Simulation summary

crystal	symmetry	theory	IR intensity of the strongest mode [km/mol per formula unit]	total IR intensity per unit volume [km/mol per Å³]	fraction of the total IR intensity in the strongest line [%]	highest Γ-point phonon frequency without LO–TO splitting [cm-1]
monoclinic tungsten trioxide	P2₁/c	r²SCAN+U	1947	174.54	21	1075